Computed values

1. LiRhO2 in Fd-3m: G₀W₀@r2SCAN theoretical difference between the direct and fundamental G0W0 band gaps without excitonic effects 0.00 eV
2. Sr2Ti3O8 in #12: r2SCAN meta-GGA magnetic moment per atom 0.00 μB/atom